Computed values

| Formula | Symmetry | Case | Method | Remark | Result |
|---|---|---|---|---|---|
| a-InGaZnO4 (cooling rate 270 K/ps) | - | O atom (neighbours Zn at 1.91 Å (which has 3 O), In at 2.00 Å (4 O), In at 2.13 Å (5 O); 2.77 Å from the defect) at an O vacancy holding one H (charge +1; as H on metal; the missing O was bonded to 1 In, 1 Ga and 2 Zn; nearest metals Ga at 1.9 Å, Zn at 2.4 Å, Zn at 2.5 Å, In at 2.8 Å and Ga at 3.3 Å) | r²SCAN ΔSCF | not checked against measurements; a learned potential made the glass; without the cell's charged background, about 0.2 eV higher per unit of positive charge | core-level O 1s binding-energy shift (relative to its element's mean in the defect-free film) -0.04 eV |
| AlP | F-43m | 3-layer microtwin on (111), interface pair recurring every 57 Å | HSE06 on r²SCAN geometries | not checked against measurements; a shift away from the gap comes only from the repetition | computed band gap narrowing -0.015 eV; valence band edge relative to the perfect crystal's 0.021 eV; conduction band edge relative to the perfect crystal's 0.036 eV |
| rocksalt MgO | - | oxygen divacancy, global-minimum configuration found for each charge state | HSE06 | not checked against measurements | change in formation energy at a hydrostatic volume change of -1.5% (charge 0) 60 meV; change in formation energy at a hydrostatic volume change of +1.5% (charge 0) -68 meV; change in formation energy at -2% biaxial strain in the (001) plane in the most favourable orientation (charge 0) 72 meV; change in formation energy at +2% biaxial strain in the (001) plane in the most favourable orientation (charge 0) -154 meV; change in formation energy at -1% strain under uniaxial stress along [110] in the most favourable orientation (charge 0) 23 meV; change in formation energy at +1% strain under uniaxial stress along [110] in the most favourable orientation (charge 0) -32 meV |
| gaseous MoOCl(OH) | - | name: chloro(hydroxo)oxomolybdenum | r²SCAN-D4//ωB97X-D3(BJ) | the singlet is spin-contaminated, so the true gap may differ much | electronic energy of the singlet relative to the triplet 0.16 eV |
| Pca2₁ HfO2 with 6.25% Ca on cation sites, compensated by vacancies on 3.12% of O sites | - | (111) film, +2% biaxial strain, Hf30Ca2O62 SQS cell, single domain, axis 1 = long axis, axis 3 ∥ P (fluorite reference) | r²SCAN+rVV10 | not checked against measurements | piezoelectric constant d33,f of a clamped film (along its normal) 2.31 pm/V |
| O-terminated TiN(111) with 1 ML O on the sites of the next N layer and H on 1/3 of the O atoms | - | bis(ethylcyclopentadienyl)ruthenium adsorbed, in-plane cell area 0.93 nm² | transition-state theory on rev-vdW-DF2//r²SCAN+rVV10 | not checked against measurements; crowded by its periodic images | Arrhenius activation energy of molecular desorption (250 °C) 1.01 eV; log10 of the rate constant of molecular desorption in s⁻¹ (150 °C) 5.6; log10 of the rate constant of molecular desorption in s⁻¹ (250 °C) 7.9; log10 of the rate constant of molecular desorption in s⁻¹ (350 °C) 9.4; log10 of the rate constant of molecular desorption in s⁻¹ (450 °C) 10.5 |
| H/Si(111) at a coverage of one H on every top-layer Si atom | - | etch step (*Si)SiH2F + HF(g) + H2O(g) → *SiH + H2O(g) + SiH2F2(g) (HF breaking the last Si-Si back bond, with H2O as the proton's relay), A_cell = 1.15 nm² | r²SCAN+rVV10 | - | length of the new Si-H bond in the product 1.50 Å |
| alpha-quartz SiO2 | P3221 | interstitial H, charge +1, C1 symmetry, atom: the defect's H, with 1 O as neighbours | r2SCAN | may depend on the cell's size and k-points | distance H···O (to the nearest acceptor that the O-H faces) 1.93 Å; distance O···O (to the nearest acceptor that the O-H faces) 2.93 Å; angle O-H···O (to the nearest acceptor that the O-H faces) 179 degrees |
| Pt adatom on a free-standing 1H-MoS2 monolayer with two neighbouring V_S2 column vacancies, top and bottom S missing in each | - | - | RPBE on r²SCAN+rVV10 geometries | not checked against measurements; leaving the opening costs more | barrier to pass through the sheet from where it lands 1.87 eV |
| Ru(0001) at a terrace loading of 1.0 Cl/nm² | - | etch step *RuO2Cl + *Cl → RuO2Cl2(g) (the Ru is an adatom, and takes Cl from the terrace), 1.01 nm² slab cell | rev-vdW-DF2//r²SCAN+rVV10 | not checked against measurements; no saddle was found; the initial surface has a lower form | activation barrier 5.81 eV |
| amorphous multicomponent oxide with In, Ga and Zn cations in a mole ratio of 1:3:6 | - | Zn atom (bonded to 4 O; 3.84 Å from the defect) at interstitial H (charge -1; as a hydroxyl; nearest metals Zn at 2.3 Å, Zn at 2.4 Å, Ga at 2.4 Å, Zn at 2.7 Å and Zn at 2.9 Å) | LAK on r²SCAN geometries | such values missed their lab check; a learned potential made the glass; metals trap two of the electrons, and in HSE06 such forms are almost never as stable as charge +1; the sign means little, as η is near 1 | quadrupole coupling C_Q of ⁶⁷Zn -28.6 MHz |
| Cl atom transfer from adsorbed Nb(CH3)2Cl to the Si-terminated NbSi2(10-12) surface, leaving Nb(CH3)2* | - | - | harmonic transition-state theory on r²SCAN+rVV10//rev-vdW-DF2 | the same calculation in rev-vdW-DF2 missed its lab check on barriers; the surface itself rearranges | log10 of the forward rate constant in s⁻¹ (200 °C) 4.6; log10 of the forward rate constant in s⁻¹ (300 °C) 6.2; log10 of the forward rate constant in s⁻¹ (400 °C) 7.3 |
| gaseous Co(tmeda) | - | name: (tetramethylethylenediamine)cobalt | ωB97M-V without VV10//ωB97X-D3(BJ) | a ground state's spin is unsure | dipole moment 6.33 D |
| wurtzite GaN | - | F-for-N substitution, charge +1, spin 1/2, about Cs symmetry, nucleus: N with 4 Ga at 1.94 to 1.95 Å, 1.95 Å from the atom with the most spin, mean of 2 alike | HSE06 | this charge is never the stable one | principal ¹⁴N hyperfine value (smallest in size) 21.2 MHz; principal ¹⁴N hyperfine value (middle in size) 21.3 MHz; principal ¹⁴N hyperfine value (largest in size) 29.1 MHz; core-polarization part of the isotropic ¹⁴N hyperfine coupling -2.17 MHz |
| a-Al2O3 with an OH site density of 7.2 sites/nm² | - | reaction O-H* + Ru(tmm)(CO)3 → O-Ru(CO)3(tmm·H)* (Ru(tmm)(CO)3 = tricarbonyl(trimethylenemethane)ruthenium) at a full inhibitor layer of (dimethylamino)trimethylsilane (bound by SiMe3(NMe2) + H* → SiC3H9* + C2H7N; 2.7 per nm²), less one molecule per cell,, at a gas pressure of 10 Pa, in a 1.11 nm² simulation cell | transition-state theory on rev-vdW-DF2//r²SCAN+rVV10 | not checked against measurements; one patch of a glass that a learned potential made; the slab has a lower form; with estimated vibrations | Arrhenius activation energy of the reaction from the adsorbed state (250 °C) 1.27 eV; log10 of the rate constant of the reaction from the adsorbed state in s⁻¹ (250 °C) 0.1; log10 of the reverse rate constant in s⁻¹ (250 °C) 3.6; log10 of the forward rate per site in s⁻¹, ignoring the reverse reaction (250 °C) -8.6 |
| the aqueous cleavage of the B-O bond of B(OH)2-OSi(OH)3 (a cluster model of borosilicate glass) by HF with H3O⁺ | - | 3 further explicit waters, etchant at 1 mol/L, its parts already together, associative path | DLPNO-CCSD(T)/CBS//B3LYP-D4 plus ωB97M-V/SMD solvation | this method missed its lab check; the change with temperature is unreliable | log10 of the Eyring rate per bond in s⁻¹ (80 °C, 1 mol/L of preassociated etchant) 3.3 |
| gaseous Mo(O2CH) | - | name: (formato)molybdenum | CCSD(T)//ωB97X-D3(BJ) | not checked against measurements | vertical ionization energy 7.57 eV; adiabatic ionization energy 6.74 eV; vertical electron affinity 0.79 eV |
| ALD surface step N2H4* + Br* → NH2NH* + HBr* on Mo(110) with 3.6 nm⁻² of preadsorbed Br | - | slab cell with a surface area of 1.12 nm² | RPBE//rev-vdW-DF2 | the clean surface's value is doubtful | energy of the transition state less that on the clean surface, both relative to the gas 0.53 eV |
| hydrolytic Si–N scission mediated by aqueous H2SO4 in a Si(NH2)2F-NHSiH3 cluster representing silicon nitride | - | microsolvated by 3 additional H2O, c(preassociated etchant) = 1 mol/L, associative path | ωB97M-V/C-PCM//B3LYP-D4 | this method missed its lab check | Gibbs energy of the fourth intermediate relative to the separated reactants (adduct, 25 °C) -71.0 kJ/mol; Gibbs energy of the fifth transition state relative to the separated reactants (2 H transfers, 25 °C) -51.6 kJ/mol; Gibbs energy of the fifth intermediate relative to the separated reactants (adduct, 25 °C) -122.6 kJ/mol; Gibbs energy of the sixth transition state relative to the separated reactants (Si-O breaks, 25 °C) -42.3 kJ/mol; Gibbs energy of the sixth intermediate relative to the separated reactants (adduct, 25 °C) -49.0 kJ/mol; Gibbs energy of the seventh transition state relative to the separated reactants (Si-O forms, 25 °C) -30.4 kJ/mol |
| clean W(110) | - | reaction CHO2* → CHO* + O* at a full inhibitor layer of HCOOH (bound by HCOOH → CHO2* + ½ H2; 7.4 per nm²), in-plane cell area 1.48 nm² | r²SCAN+rVV10 | this method missed its lab check on layers' densities and losses; the products may lie far above their lowest places | reaction energy (to the adsorbed products) 1.64 eV |
| amorphous AlOF | - | reaction Al(hfac)* + F* + Hhfac(g) → Al(hfac)2* + HF(g) at a top Al atom (originally bonded to 4 F and 2 O), reconstructed surface, 1.39 nm² cell | ωB97M-V//r²SCAN+rVV10 | not checked against measurements; a state may be metastable; one site of one small amorphous model | reaction energy of the ligand's uptake 0.50 eV |
| NiSi2 | - | densely packed, square-faceted A step on the (111) facet, fluorite structure, unreconstructed, terrace ending in a whole Si-Ni-Si layer, one layer high, from the vicinal (112) surface with terraces 8.8 Å wide, third lowest-energy edge termination in PBEsol at midway chemical potentials, whose least coordinated atom is Ni with 4 neighbours, with 1 fewer Si atom per period than the crystal and its terraces would have, mean over the Si atoms with 9 neighbours within 2.80 Å | PBEsol | - | outward displacement from the bulk site (normal to the vicinal surface) 0.01 Å; mean change in its bond lengths from the bulk -0.7 % |
| gas-phase reaction AlI3 + H2O → AlI2(OH) + HI | - | - | ωB97M(2)//PBE0-D3(BJ) | not checked against measurements | reaction enthalpy at 298 K 9.9 kJ/mol |
| Co substituting for Si at the coincidence interface of B20 CoSi(001) with Ru(0001) | - | 1 antisite per 0.96 nm², 5:15 surface-cell coincidence, twist 11.6°, Ru strain 2.5% and -1.4% | r2SCAN | not checked against measurements; an idealized interface, with no sites tried inside the Ru; the host has moments that may be an artifact; the interface was relaxed in a higher electronic state | segregation energy from a substitutional site in bulk CoSi (negative if bound) (most stable site) -0.73 eV |
| Ge(100)-(2×1) with 0.5 ML OH and 0.5 ML H (one of each on every dimer, OH all on one side of the row) | - | band of the Ge-O stretch of OH bonded to Ge (2 modes per cell) at the reacting site before the step O-H* + Hf(NEtMe)4 → O-Hf(NEtMe)3* + HNEtMe, 1.3 nm² per periodic cell | PBEsol | not checked against measurements; rough, from few k-points | infrared intensity (per cell, summed over both in-plane directions) 79 km/mol |
| monoclinic HfO2 | - | N interstitial, spin magnetic moments of 1 and 0 μB in charge states +2 and +1, respectively | DD-r²SCAN | - | transition level above valence band (+2/+1) 2.49 eV; transition level below conduction band (+2/+1) 4.09 eV |
| vapor-phase conversion of TiCl4 and SiH2I2 into TiCl3I and SiH2ClI by exchange of ligands | - | - | PW6B95-D3(BJ)//ωB97X-D3(BJ) | not checked against measurements | reaction enthalpy at 298 K -4.3 kJ/mol |
| conversion of Ta(CH3O)3(NH3)* to Ta(CH3OH)(CH3O)2(NH2)* on N-terminated ε-TaN(10-11) | - | - | r²SCAN+rVV10//rev-vdW-DF2 | this method puts whole depositions too far uphill | reaction energy (each species adsorbed separately) 0.45 eV |
| antiparallel bilayer of CdBr2 on InSe sliding from AbbA BaC to AbbA CbA stacking | - | sites labeled bottom to top, uppercase for anions and lowercase for cations, strained to the same lattice parameter | LDA | not checked against measurements | lattice constant 3.930 Å; change in the electrostatic potential step (vacuum above minus below) 18.1 mV; switchable 2D polarization (half the magnitude of the change in the vertical dipole per area) 0.080 pC/m; sliding barrier (out of AbbA CbA stacking) 16.49 meV per unit cell; sliding barrier per area (out of AbbA CbA stacking) 1.233 meV/Å²; sliding barrier (out of AbbA BaC stacking) 15.27 meV per unit cell |
| thermal ALD of PtSi on Si-terminated PtSi(011) (axes b < a < c) from Pt(CH3)2(cod), then SiH3N(CH3)2 | - | doses: 10 Pa for 2 s then 100 Pa for 10 s, with 5 s purges, cod: 1,5-cyclooctadiene | a mean-field microkinetic model on r²SCAN+rVV10//rev-vdW-DF2 (worse than guessing on published processes) | this model missed its lab check; growth from the precursor alone may be false; the model has no sink for the precursor's carbon, so any that stays limits growth; saturation is unsure, as dense layers rebuild the surface; no growth of PtSi, with solid C favoured; that may be false, as this functional puts deposition too far uphill | net Pt growth per cycle (300 °C) 0.00 atoms/nm²; net Si growth per cycle (300 °C) 0.00 atoms/nm²; net Pt growth per cycle (400 °C) 0.00 atoms/nm²; net Si growth per cycle (400 °C) 0.00 atoms/nm² |
| SiH3Cl* on Si-terminated tetragonal MoSi2(112) precovered with 16.9 Si*/nm² | - | slab cell with a surface area of 1.24 nm² | rev-vdW-DF2 | the surface itself rearranges; the layer rearranges into a lower form than its reference; the layer has a lower arrangement that the search missed | net Bader charge on the adsorbate -0.04 e; work function change on adsorption -0.13 eV; highest harmonic wavenumber of the adsorbate 2194 cm-1 |
| wurtzite AlN with Li on 16.7% of the cation sites and P on 16.7% of the cation sites | - | stress-free, one quasi-random Al32Li8P8N48 cell | LDA | the same calculation in HSE06 missed its lab check | computed band gap (counting any defect levels) 0.34 eV |